When a vacuum-separated HfO2 (101) slab containing 12 cation planes and constructed from the nonpolar orthorhombic structure (space group Pbcn) (indices based on a 4.9 × 5.7 × 5.2 Å unit cell, bare surfaces) is calculated with r²SCAN+rVV10 (remark: not checked against measurements), the cation interlayer distance d_1,2, counted from the surface and averaged over the two sides of the slab is 1.190 angstrom, the cation interlayer distance d_2,3, counted from the surface and averaged over the two sides of the slab is 2.100 angstrom, the cation interlayer distance d_3,4, counted from the surface and averaged over the two sides of the slab is 1.667 angstrom, the cation interlayer distance d_4,5, counted from the surface and averaged over the two sides of the slab is 1.850 angstrom, the cation interlayer distance d_5,6, counted from the surface and averaged over the two sides of the slab is 1.746 angstrom and the cation interlayer distance d_6,7, counted from the surface and averaged over the two sides of the slab is 1.817 angstrom.
We ran r²SCAN+rVV10 on a free-standing (112) film of 6 cation layers cut from anatase (I41/amd) TiO2 (in-plane lattice relaxed, with areas as cut, bare) (remark: not checked against measurements) and found that its cation interlayer distance d_1,2, counted from the surface and averaged over the two sides of the slab is 2.257 angstrom, its cation interlayer distance d_2,3, counted from the surface and averaged over the two sides of the slab is 2.303 angstrom and its cation interlayer distance d_3,4, counted from the surface and averaged over the two sides of the slab is 2.298 angstrom.
We ran r²SCAN+rVV10 on a free-standing (-111) film of 6 cation layers cut from monoclinic (P21/c) Hf0.5Zr0.5O2 (Hf and Zr in alternate planes, bare) (remark: not checked against measurements) and found that its cation interlayer distance d_1,2, counted from the surface and averaged over the two sides of the slab is 3.162 angstrom, its cation interlayer distance d_2,3, counted from the surface and averaged over the two sides of the slab is 3.149 angstrom and its cation interlayer distance d_3,4, counted from the surface and averaged over the two sides of the slab is 3.150 angstrom.
We ran r²SCAN+rVV10 on a vacuum-separated ZrO2 (100) slab containing 4 cation planes and constructed from the tetragonal structure (space group P42/nmc) (indices based on a 3.6 × 3.6 × 5.2 Å unit cell, bare surfaces) (remark: not checked against measurements; the film left that phase as it relaxed, and what it became depends on the search) and found that its cation interlayer distance d_1,2, counted from the surface and averaged over the two sides of the slab is 1.114 angstrom and its cation interlayer distance d_2,3, counted from the surface and averaged over the two sides of the slab is 2.626 angstrom.
When an unsupported w-AlN(0001) film (P6_3mc, 6 cation layers) ((2×2) surface cell of 33 Å², Cl⁻ added to the positive face and H⁺ to the negative face, 2 of each) is calculated with r²SCAN+rVV10 (remark: not checked against measurements), the interlayer spacing between cation layers 1 and 2 (numbered from the positively polarized surface) is 2.403 angstrom, the interlayer spacing between cation layers 2 and 3 (numbered from the positively polarized surface) is 2.439 angstrom, the interlayer spacing between cation layers 3 and 4 (numbered from the positively polarized surface) is 2.430 angstrom, the interlayer spacing between cation layers 4 and 5 (numbered from the positively polarized surface) is 2.436 angstrom and the interlayer spacing between cation layers 5 and 6 (numbered from the positively polarized surface) is 2.411 angstrom.